Simulation summary

- wz-Al0.75Sc0.25N:Zn,Zr with 4.17% Zn and 4.17% Zr as percentages of all cation sites, 0 GPa, one Al32Sc12Zr2Zn2N48 quasirandom supercell, spatially uniform +P to −P switching through P6_3/mmc: LDA (remark: not checked against measurements) ΔE_sw (switching barrier) 64.9 meV per formula unit, end-point energy difference of the switching path (final minus initial) at fixed dopant arrangement 9.7 meV per formula unit, ferroelectric polarization P_s along c, half of the total reversal 2P_s 111.8 μC/cm2
- aluminum-doped wurtzite Zn0.67Mg0.33O (12.5% of the cation sites) with 6.25% compensating cation vacancies, unstressed, one Zn23Mg16Al6O48 SQS, +P to −P along the lowest unconstrained path located, 48 f.u. switched: r2SCAN (remark: not checked against measurements) ΔE_sw (switching barrier) 24.4 meV per formula unit
- polar Pca2₁ phase of ZrO2 with 6.25 cat.% Mg and 6.25 cat.% Mo, unstressed, one Zr28Mg2Mo2O64 SQS, uniform polarization inversion, polar → tetragonal → reversed polar: r2SCAN (remark: not checked against measurements) ΔE_sw (switching barrier) 19.0 meV per formula unit, end-point energy difference of the switching path (final minus initial) at fixed dopant arrangement -0.4 meV per formula unit, ferroelectric polarization P_s along c, half of the total reversal 2P_s 49.3 μC/cm2
- wz-AlN:Mg,Si with 16.7% Mg and 16.7% Si as percentages of all cation sites, (0001) layer under equibiaxial strain of -1%, one Al32Mg8Si8N48 special quasi-random cell, domain-wall-free polarity inversion through the h-BN-like layered structure: LDA (remark: not checked against measurements) ΔE_sw (switching barrier) 475.9 meV per formula unit, end-point energy difference of the switching path (final minus initial) at fixed dopant arrangement 0.6 meV per formula unit, ferroelectric polarization P_s along c, half of the total reversal 2P_s 140.6 μC/cm2
- indium-doped wurtzite ZnO (8.33% of the cation sites) with 4.17% compensating cation vacancies, unstressed, one Zn42In4O48 SQS, +P to −P along the lowest unconstrained path located, 48 f.u. switched: r2SCAN+rVV10 (remark: not checked against measurements) ΔE_sw (switching barrier) 46.6 meV per formula unit
- wz-AlN:Mg,Hf with 8.33% Mg and 8.33% Hf as percentages of all cation sites, (0001) film, ε_xx = ε_yy = +3%, single SQS cell (Al40Mg4Hf4N48), lowest unconstrained switching pathway found, 48 f.u. switched: r2SCAN (remark: not checked against measurements) ΔE_sw (switching barrier) 64.2 meV per formula unit
- Mg-substituted polar orthorhombic Hf0.25Zr0.75O2 with Mg on 6.25% of cation sites and 3.12% of the O sites vacant to compensate it, at zero stress, one Zr23Hf7Mg2O62 SQS realization, spatially uniform switching, roles of polar and spacer layers exchanged: r2SCAN+rVV10 (remark: not checked against measurements) ΔE_sw (switching barrier) 46.0 meV per formula unit, end-point energy difference of the switching path (final minus initial) at fixed dopant arrangement 37.0 meV per formula unit, ferroelectric polarization P_s along c, half of the total reversal 2P_s 44.8 μC/cm2
- polar Pca2₁ phase of HfO2 with 3.12 cat.% Si and 3.12 cat.% Ce, at zero stress, one Hf30SiCeO64 SQS realization, spatially uniform switching, roles of polar and spacer layers exchanged: LDA (remark: not checked against measurements; another path to the same state is lower) ΔE_sw (switching barrier) 102.9 meV per formula unit
- Lu-substituted polar orthorhombic ZrO2 with Lu on 6.25% of cation sites and 1.56% of the O sites vacant to compensate it, (111) film, ε_xx = ε_yy = +2%, single SQS cell (Zr30Lu2O63), lowest unconstrained switching pathway found, 32 f.u. switched: HSE06 on r2SCAN+rVV10 geometries (remark: not checked against measurements) ΔE_sw (switching barrier) 9.7 meV per formula unit
- wz-AlN:Mg,Zr with 16.7% Mg and 16.7% Zr as percentages of all cation sites, (0001) film, ε_xx = ε_yy = +3%, single SQS cell (Al32Mg8Zr8N48), lowest unconstrained switching pathway found, 48 f.u. switched: HSE06 on r2SCAN+rVV10 geometries (remark: not checked against measurements) ΔE_sw (switching barrier) 43.5 meV per formula unit
- Ba-substituted polar orthorhombic Hf0.5Zr0.5O2 with Ba on 3.12% of cation sites and 1.56% of the O sites vacant to compensate it, (001) thin film, in-plane biaxial strain -2%, one Zr16Hf15BaO63 quasirandom supercell, homogeneous ferroelectric switching along the Pbcm path in which O²⁻ penetrates the cation planes: LDA (remark: not checked against measurements) ΔE_sw (switching barrier) 123.4 meV per formula unit, end-point energy difference of the switching path (final minus initial) at fixed dopant arrangement 0.4 meV per formula unit, ferroelectric polarization P_s along c, half of the total reversal 2P_s 63.2 μC/cm2
- polar orthorhombic (space group No. 29) HfO2 co-substituted with Y (12.5% of cation sites) and Ti (6.25% of cation sites) plus compensating O-site vacancies (3.12% of O sites), unstressed, one Hf26Y4Ti2O62 SQS, +P to −P along the lowest unconstrained path located, 32 f.u. switched: r2SCAN (remark: not checked against measurements; the polar phase is strongly distorted) ΔE_sw (switching barrier) 49.0 meV per formula unit
- Ce-alloyed polar Pca2₁ ZrO2 with Ce on 12.5% of cation sites, (111) film, ε_xx = ε_yy = 0%, single SQS cell (Zr28Ce4O64), lowest unconstrained switching pathway found, 32 f.u. switched: r2SCAN+rVV10 (remark: not checked against measurements) ΔE_sw (switching barrier) 21.0 meV per formula unit
- Y-substituted polar orthorhombic HfO2 with Y on 6.25% of cation sites and 1.56% of the O sites vacant to compensate it, (111) film, ε_xx = ε_yy = +3%, single SQS cell (Hf30Y2O63), lowest unconstrained switching pathway found, 32 f.u. switched: HSE06 on r2SCAN+rVV10 geometries (remark: not checked against measurements) ΔE_sw (switching barrier) 22.3 meV per formula unit